Calculated properties

compound & space group & functional & remark & energy of mixing from RhAsTe and RhAsSe in the P213 structure [meV/atom] \\
\hline
Rh4As4Te3Se & R3, #146 & SCAN0 & - & 18.64 \\
Rh2As2TeSe & P21, #4 & AM05 & doubtful: it includes the strain energy of another functional's geometry & 26.00 \\
Rh4As4TeSe3 & R3, #146 & SCAN0 & - & 20.05 \\